Calculated properties

DFT-r2SCAN run on CoMoW (space group Fddd) finished: free-carrier plasma energy without interband screening = 2.71 eV, minimum unscreened ħω_p over polarizations = 2.44 eV, energy of the lowest plasmon mode = 22.97 eV, solar absorptance α_s (opaque) = 38 %, visible light transmittance of a 10 nm film = 12 %, hyperbolic bandwidth = 0.00 eV